Calculated properties

cobalt disilicide [Fm-3m, no. 225], Sb impurity, rich limits from the elemental reference phases or the onset of spontaneous vacancy formation, neglecting secondary compound phases by r2SCAN meta-GGA (remark: not checked against measurements; a lower, disordered structure isn't counted; this route is in doubt) -> equilibrium activation energy of diffusion as an interstitial, from its most stable site (Co-rich) 5.08 eV, equilibrium activation energy of diffusion as an interstitial, from its most stable site (Si-rich) 4.46 eV
trimolybdenum silicide [Pm-3n, no. 223], Ta impurity, rich limits from the elemental reference phases or the onset of spontaneous vacancy formation, neglecting secondary compound phases by RPBE on r²SCAN geometries (remark: not checked against measurements) -> equilibrium activation energy of diffusion as an interstitial, from its most stable site (Mo-rich) 8.90 eV, equilibrium activation energy of diffusion as an interstitial, from its most stable site (Si-rich) 9.31 eV